At the r²SCAN+rVV10 level, the etch step (*O)2Si(OH)2 + H2O(g) → (*O)Si(OH)3 + *OH (H2O breaking the Si-O back bond; once the site has reacted with 1 H2O) on α-SiO₂ (quartz) (101̄0) with 7.6 vicinal Si–OH per nm² (1.31 nm² cell) shows a barrier ZPE correction (referenced to the adsorbed initial state) of -0.07 eV, a vibrational zero-point correction to the saddle-point energy relative to the infinitely separated reactants of 0.05 eV, a ΔE_ZPE of adsorption into the pre-reaction state of 0.12 eV and a change in zero-point energy from the separated reactants to the product of 0.09 eV.